InSb (F-43m) with C on 6.25% of the Sb sites (9.0×10²⁰ cm⁻³), periodic array of neutral dopants, at the undoped r2SCAN+rVV10 lattice, no spin-orbit coupling | HSE06 on r²SCAN geometries (remark: this method missed its lab check) | theoretical E_g(charged) − E_g(neutral) for the undoped host with as many holes in jellium: -0.018 eV | shift of the absorption edge to higher energy in the dopant-free host with the same number of holes in jellium: 0.593 eV | optical effective mass for the same hole doping modelled by a uniform neutralising background instead of dopants: 0.394 m₀ | bare plasma frequency ω_p of the pristine host at equal hole density in a uniform neutralising background: 1.78 eV
In2O3 (Ia-3) with Te on 3.12% of the In sites (9.5×10²⁰ cm⁻³), periodic array of neutral dopants, site beside 6 O, at the undoped r2SCAN lattice, site symmetry 3, no spin-orbit coupling | LAK on r²SCAN geometries (remark: the same calculation in HSE06 missed its lab check; another form is close in energy, and other methods may prefer it) | theoretical band gap change of the undoped host at the same electron concentration in a jellium background: -0.006 eV | increase in the absorption threshold energy on adding the same number of electrons to the undoped host in jellium: 1.180 eV | Drude effective mass of the pure host with as many conduction electrons on a homogeneous positive background: 0.392 m₀ | bare plasma frequency ω_p of the dopant-free host with equally many electrons in jellium: 1.83 eV
heavily doped InSb (F-43m) with 3.12% substitution of In by Ca ([Ca] = 4.5×10²⁰ cm⁻³), regular array of uncharged dopant atoms, r2SCAN+rVV10-optimized cell of the undoped host, spin-orbit effects omitted | r2SCAN (remark: the same calculation in HSE06 missed its lab check) | theoretical E_g(charged) − E_g(neutral) for the undoped host with as many holes in jellium: 0.004 eV | shift of the absorption edge to higher energy in the dopant-free host with the same number of holes in jellium: 0.407 eV | optical effective mass for the same hole doping modelled by a uniform neutralising background instead of dopants: 0.377 m₀ | bare plasma frequency ω_p of the pristine host at equal hole density in a uniform neutralising background: 1.28 eV
heavily doped CdTe (F-43m) with 6.25% substitution of Cd by Cu ([Cu] = 9.0×10²⁰ cm⁻³), regular array of uncharged dopant atoms, r2SCAN+rVV10-optimized cell of the undoped host, spin-orbit effects omitted | r2SCAN (remark: the same calculation in HSE06 missed its lab check) | theoretical E_g(charged) − E_g(neutral) for the undoped host with as many holes in jellium: 0.028 eV | shift of the absorption edge to higher energy in the dopant-free host with the same number of holes in jellium: 0.413 eV | optical effective mass for the same hole doping modelled by a uniform neutralising background instead of dopants: 0.644 m₀ | bare plasma frequency ω_p of the pristine host at equal hole density in a uniform neutralising background: 1.39 eV
Se-doped GaAlAs2 (P-4m2, 3.12% of As sites substituted, 6.8×10²⁰ cm⁻³), ordered-alloy model without spin-orbit coupling, periodic arrangement of neutral dopant atoms, undoped bulk r2SCAN cell dimensions | LAK on r²SCAN geometries (remark: the same calculation in HSE06 missed its lab check) | theoretical band gap change of the undoped host at the same electron concentration in a jellium background: -0.003 eV
Sn-doped InN (P63mc, 1.39% of In sites substituted, 4.5×10²⁰ cm⁻³), periodically doped with neutral impurities, r2SCAN cell parameters from before doping, excluding SOC | LAK on r²SCAN geometries (remark: the same calculation in HSE06 missed its lab check) | theoretical band gap change of the undoped host at the same electron concentration in a jellium background: -0.009 eV | increase in the absorption threshold energy on adding the same number of electrons to the undoped host in jellium: 1.274 eV | Drude effective mass of the pure host with as many conduction electrons on a homogeneous positive background: 0.325 m₀ | bare plasma frequency ω_p of the dopant-free host with equally many electrons in jellium: 1.37 eV
Be-doped Si3Ge (P-4m2, 6.25% of Ge sites substituted, 7.5×10²⁰ cm⁻³), ordered-alloy model without spin-orbit coupling, periodic arrangement of neutral dopant atoms, undoped bulk r2SCAN cell dimensions | r2SCAN (remark: the same calculation in HSE06 missed its lab check) | theoretical E_g(charged) − E_g(neutral) for the undoped host with as many holes in jellium: 0.031 eV | optical effective mass for the same hole doping modelled by a uniform neutralising background instead of dopants: 0.376 m₀ | bare plasma frequency ω_p of the pristine host at equal hole density in a uniform neutralising background: 2.35 eV
GaSb (F-43m) with Sn on 3.12% of the Ga sites (5.5×10²⁰ cm⁻³), periodic array of neutral dopants, at the undoped r2SCAN+rVV10 lattice, no spin-orbit coupling | TASK on r²SCAN geometries (remark: the same calculation in HSE06 missed its lab check) | theoretical band gap change of the undoped host at the same electron concentration in a jellium background: -0.003 eV
AlAs (F-43m) with Sn on 6.25% of the Al sites (1.4×10²¹ cm⁻³), periodic array of neutral dopants, at the undoped r2SCAN lattice, no spin-orbit coupling | HSE06 on r²SCAN geometries (remark: this method missed its lab check) | theoretical band gap change of the undoped host at the same electron concentration in a jellium background: -0.069 eV | Drude effective mass of the pure host with as many conduction electrons on a homogeneous positive background: 0.417 m₀ | bare plasma frequency ω_p of the dopant-free host with equally many electrons in jellium: 2.13 eV
MgZnO2, Pmc2₁ phase, with 12.5% of Zn replaced by Ga (2.6 × 10^21 cm^-3), ordered-alloy model without spin-orbit coupling, periodic arrangement of neutral dopant atoms, undoped bulk r2SCAN cell dimensions | r2SCAN (remark: the same calculation in HSE06 missed its lab check) | theoretical band gap change of the undoped host at the same electron concentration in a jellium background: -0.062 eV | increase in the absorption threshold energy on adding the same number of electrons to the undoped host in jellium: 1.539 eV | Drude effective mass of the pure host with as many conduction electrons on a homogeneous positive background: 0.599 m₀ | bare plasma frequency ω_p of the dopant-free host with equally many electrons in jellium: 2.47 eV
GaAlAs2 (P-4m2) with C on 6.25% of the As sites (1.4×10²¹ cm⁻³), ordered alloy, periodic array of neutral dopants, at the undoped r2SCAN lattice, no spin-orbit coupling | HSE06 on r²SCAN geometries (remark: this method missed its lab check) | theoretical E_g(charged) − E_g(neutral) for the undoped host with as many holes in jellium: -0.009 eV | shift of the absorption edge to higher energy in the dopant-free host with the same number of holes in jellium: 0.376 eV | optical effective mass for the same hole doping modelled by a uniform neutralising background instead of dopants: 0.494 m₀ | bare plasma frequency ω_p of the pristine host at equal hole density in a uniform neutralising background: 1.95 eV
wurtzite CdSe (P63mc) with I on 1.39% of the Se sites (2.4×10²⁰ cm⁻³), periodic array of neutral dopants, at the undoped r2SCAN+rVV10 lattice, no spin-orbit coupling | LAK on r²SCAN geometries (remark: the same calculation in HSE06 missed its lab check) | theoretical band gap change of the undoped host at the same electron concentration in a jellium background: -0.001 eV | increase in the absorption threshold energy on adding the same number of electrons to the undoped host in jellium: 0.828 eV | Drude effective mass of the pure host with as many conduction electrons on a homogeneous positive background: 0.269 m₀ | bare plasma frequency ω_p of the dopant-free host with equally many electrons in jellium: 1.12 eV
Sc-doped ZnO (P63mc, 1.39% of Zn sites substituted, 5.9×10²⁰ cm⁻³), periodically doped with neutral impurities, r2SCAN cell parameters from before doping, excluding SOC | r2SCAN (remark: the same calculation in HSE06 missed its lab check) | theoretical band gap change of the undoped host at the same electron concentration in a jellium background: -0.012 eV | increase in the absorption threshold energy on adding the same number of electrons to the undoped host in jellium: 0.947 eV | Drude effective mass of the pure host with as many conduction electrons on a homogeneous positive background: 0.395 m₀ | bare plasma frequency ω_p of the dopant-free host with equally many electrons in jellium: 1.43 eV
CdTe (F-43m) with Br on 3.12% of the Te sites (4.5×10²⁰ cm⁻³), periodic array of neutral dopants, at the undoped r2SCAN+rVV10 lattice, no spin-orbit coupling | r2SCAN (remark: the same calculation in HSE06 missed its lab check) | theoretical band gap change of the undoped host at the same electron concentration in a jellium background: -0.011 eV
Fd-3m germanium host with magnesium impurities at 3.12% occupancy of the Ge site (1.4×10²¹ cm⁻³), periodic arrangement of neutral dopant atoms, undoped bulk r2SCAN cell dimensions, without spin-orbit coupling, E_CBM evaluated at L | TASK on r²SCAN geometries (remark: the same calculation in HSE06 missed its lab check; the band edge that is followed isn't the host's outermost in this method) | theoretical E_g(charged) − E_g(neutral) for the undoped host with as many holes in jellium: 0.033 eV
Cl-doped GaN (P63mc, 1.39% of N sites substituted, 6.1×10²⁰ cm⁻³), periodically doped with neutral impurities, r2SCAN cell parameters from before doping, excluding SOC | TASK on r²SCAN geometries (remark: the same calculation in HSE06 missed its lab check) | theoretical band gap change of the undoped host at the same electron concentration in a jellium background: -0.048 eV | increase in the absorption threshold energy on adding the same number of electrons to the undoped host in jellium: 1.477 eV | Drude effective mass of the pure host with as many conduction electrons on a homogeneous positive background: 0.444 m₀ | bare plasma frequency ω_p of the dopant-free host with equally many electrons in jellium: 1.95 eV
MgZnO2, Pmc2₁ phase, with 12.5% of Mg replaced by In (2.6 × 10^21 cm^-3), ordered-alloy model without spin-orbit coupling, periodic arrangement of neutral dopant atoms, undoped bulk r2SCAN cell dimensions | r2SCAN (remark: the same calculation in HSE06 missed its lab check) | theoretical band gap change of the undoped host at the same electron concentration in a jellium background: -0.062 eV | increase in the absorption threshold energy on adding the same number of electrons to the undoped host in jellium: 1.539 eV | Drude effective mass of the pure host with as many conduction electrons on a homogeneous positive background: 0.599 m₀ | bare plasma frequency ω_p of the dopant-free host with equally many electrons in jellium: 2.47 eV
hexagonal 2H-MoS2 (P63/mmc) with Mo sites 3.12% occupied by Ta (5.8×10²⁰ dopants/cm³), layered bulk, neutral dopants in a periodic supercell, undoped r2SCAN+rVV10 lattice parameters, without SOC | TASK on r²SCAN+rVV10 geometries (remark: the same calculation in HSE06 missed its lab check; the band edge that is followed isn't the host's outermost in this method) | theoretical E_g(charged) − E_g(neutral) for the undoped host with as many holes in jellium: 0.005 eV
α-Ga2O3:F (R-3c) with F_O on 4.17% of O sites, 2.6×10²¹ cm⁻³, periodically doped with neutral impurities, r2SCAN cell parameters from before doping, excluding SOC | TASK on r²SCAN geometries (remark: the same calculation in HSE06 missed its lab check) | theoretical band gap change of the undoped host at the same electron concentration in a jellium background: -0.072 eV | Drude effective mass of the pure host with as many conduction electrons on a homogeneous positive background: 0.537 m₀ | bare plasma frequency ω_p of the dopant-free host with equally many electrons in jellium: 2.58 eV
InAlP2 (P-4m2) with Mg on 12.5% of the Al sites (1.4×10²¹ cm⁻³), ordered alloy, periodic array of neutral dopants, at the undoped r2SCAN lattice, no spin-orbit coupling | LAK on r²SCAN geometries (remark: the same calculation in HSE06 missed its lab check) | theoretical E_g(charged) − E_g(neutral) for the undoped host with as many holes in jellium: 0.048 eV | optical effective mass for the same hole doping modelled by a uniform neutralising background instead of dopants: 0.740 m₀ | bare plasma frequency ω_p of the pristine host at equal hole density in a uniform neutralising background: 1.59 eV
heavily doped AlP (F-43m) with 3.12% substitution of Al by Sn ([Sn] = 7.6×10²⁰ cm⁻³), periodically doped with neutral impurities, r2SCAN cell parameters from before doping, excluding SOC | r2SCAN (remark: the same calculation in HSE06 missed its lab check) | theoretical band gap change of the undoped host at the same electron concentration in a jellium background: -0.011 eV | Drude effective mass of the pure host with as many conduction electrons on a homogeneous positive background: 0.421 m₀ | bare plasma frequency ω_p of the dopant-free host with equally many electrons in jellium: 1.58 eV
Ge-doped ZnO (P63mc, 2.08% of Zn sites substituted, 8.8×10²⁰ cm⁻³), periodic doping, neutral charge state, lattice vectors held at pristine r2SCAN values, 3m symmetry at the dopant, SOC off | LAK on r²SCAN geometries (remark: the same calculation in HSE06 missed its lab check) | theoretical band gap change of the undoped host at the same electron concentration in a jellium background: -0.015 eV | increase in the absorption threshold energy on adding the same number of electrons to the undoped host in jellium: 1.605 eV | Drude effective mass of the pure host with as many conduction electrons on a homogeneous positive background: 0.519 m₀ | bare plasma frequency ω_p of the dopant-free host with equally many electrons in jellium: 2.16 eV
Te-doped Si3Ge (P-4m2, 0.521% of Si sites substituted, 1.9×10²⁰ cm⁻³), ordered (non-random) alloy, ordered array of neutral dopants, site adjacent to 2 Si and 2 Ge atoms, undoped-host r2SCAN cell, site point group C2v, SOC off | r2SCAN (remark: the same calculation in HSE06 missed its lab check; another form is close in energy, and other methods may prefer it) | theoretical band gap change of the undoped host at the same electron concentration in a jellium background: 0.001 eV
hexagonal 2H-MoTe2 (P63/mmc) with Te sites 1.56% occupied by As (4.1×10²⁰ dopants/cm³), layered bulk, neutral dopants in a periodic supercell, undoped r2SCAN+rVV10 lattice parameters, without SOC | r²SCAN on r²SCAN+rVV10 geometries (remark: the same calculation in HSE06 missed its lab check) | theoretical E_g(charged) − E_g(neutral) for the undoped host with as many holes in jellium: 0.004 eV
heavily doped CdTe (F-43m) with 1.56% substitution of Te by As ([As] = 2.3×10²⁰ cm⁻³), regular array of uncharged dopant atoms, r2SCAN+rVV10-optimized cell of the undoped host, spin-orbit effects omitted | TASK on r²SCAN geometries (remark: the same calculation in HSE06 missed its lab check) | theoretical E_g(charged) − E_g(neutral) for the undoped host with as many holes in jellium: 0.008 eV | shift of the absorption edge to higher energy in the dopant-free host with the same number of holes in jellium: 0.169 eV | optical effective mass for the same hole doping modelled by a uniform neutralising background instead of dopants: 0.605 m₀ | bare plasma frequency ω_p of the pristine host at equal hole density in a uniform neutralising background: 0.718 eV
heavily doped GaP (F-43m) with 1.56% substitution of Ga by Mg ([Mg] = 3.9×10²⁰ cm⁻³), periodically doped with neutral impurities, r2SCAN cell parameters from before doping, excluding SOC | LAK on r²SCAN geometries (remark: the same calculation in HSE06 missed its lab check) | theoretical E_g(charged) − E_g(neutral) for the undoped host with as many holes in jellium: 0.011 eV | optical effective mass for the same hole doping modelled by a uniform neutralising background instead of dopants: 0.474 m₀ | bare plasma frequency ω_p of the pristine host at equal hole density in a uniform neutralising background: 1.06 eV
P-doped ZnSe (F-43m, 6.25% of Se sites substituted, 1.4×10²¹ cm⁻³), periodically doped with neutral impurities, r2SCAN cell parameters from before doping, excluding SOC | HSE06 on r²SCAN geometries (remark: this method missed its lab check) | theoretical E_g(charged) − E_g(neutral) for the undoped host with as many holes in jellium: 0.000 eV | shift of the absorption edge to higher energy in the dopant-free host with the same number of holes in jellium: 0.448 eV | optical effective mass for the same hole doping modelled by a uniform neutralising background instead of dopants: 0.691 m₀ | bare plasma frequency ω_p of the pristine host at equal hole density in a uniform neutralising background: 1.66 eV